Calculated properties

Mg3NiO4 (magnesium nickel oxide) [R-3m, #166] / HSE06 / ΔH_f: -2.5 eV per atom
Ac3BiO7 [Cmcm] / HSE06 / ΔH_f: -2.7 eV per atom
La5AsS4 [I4/mmm, #139] / r2SCAN / ΔH_f: -2.3 eV per atom
ZnInSbSe [R3m, #160] / HSE06+D3 / ΔH_f: -0.3 eV per atom
intermetallic CeFe2Al8 [Pbam, #55] / r2SCAN / ΔH_f: -0.4 eV per atom
YIr2B2 (yttrium iridium boride) [Fddd, #70] / r2SCAN / ΔH_f: -0.8 eV per atom
double perovskite La2ZnIrO6 / r2SCAN / ΔH_f: -2.5 eV per atom
Cu2BeGeTe4 [I-4, #82] / r2SCAN+rVV10 / ΔH_f: -0.2 eV per atom
K2SrAu4 [R-3m] / r2SCAN+rVV10 / ΔH_f: -0.4 eV per atom
Ba3ZnNb2O9 (barium zinc niobium oxide) [P-3m1, #164] / r2SCAN / ΔH_f: -3.0 eV per atom
intermetallic BaPd3Au2 [P6/mmm, #191] / r2SCAN / ΔH_f: -0.5 eV per atom
SrZnO2 (strontium zinc oxide) [Pmc2_1, #26] / HSE06 / ΔH_f: -2.1 eV per atom
Y2Ir2O7 [Fd-3m] / r2SCAN / ΔH_f: -2.3 eV per atom
ZrNb5C5 (zirconium niobium carbide) [C2/m, #12] / r2SCAN / ΔH_f: -0.7 eV per atom
MnPtZn2 [Pmmn] / r2SCAN / ΔH_f: -0.5 eV per atom
Ca4ZnFe3Si8O24 [P2, #3] / r2SCAN / ΔH_f: -2.8 eV per atom